Zn substituting for Ga (4-fold site) in Ba2CuGa3Ge4 (C222) (1 in 9) was studied in r2SCAN meta-GGA, where its lattice constant c equals 10.24 Å, its mean distance from the doped site to its 4 nearest neighbours equals 2.616 Å and its change in volume per atom equals -0.595 %. Within DFT (PBEsol), Nb4N3 (#69) is found to have a lattice constant c of 8.589 Å, a density of 8.412 g/cm³, a mean distance to the nearest neighbour of 2.156 Å and a mean distance from Nb to its 4 nearest neighbours of 2.171 Å. In the lab, NbN0.75 (alloy, γ, I4/mmm) shows a density of 8.32 g/cm³ (pycnometric).